First-principles data

zincblende Si0.5Ge0.5 (F-43m), Nb_Si center, chemically ordered alloy, total spin moment of 0 μ_B in the +1 charge state and 1 μ_B in the 0 charge state by DD-r2SCAN (remark: such values missed their lab check) => vertical photoluminescence energy for electron capture at charge +1 0.63 eV, vertical absorption energy for exciting a valence band electron to the defect at charge +1 0.47 eV
wurtzite GaN (P63mc), Sn on Ga's site next to a vacancy of Ga, net spin 2 μB at charge 0 and 1 μB at charge -1 by r2SCAN (remark: such energies were too low in their lab check) => vertical photoluminescence energy for electron capture at charge 0 0.97 eV, vertical excitation energy from the defect level to the CBM, initial charge state -1 1.75 eV, vertical PL energy, valence band hole captured by the defect at q = -1 0.61 eV, vertical absorption energy for exciting a valence band electron to the defect at charge 0 1.40 eV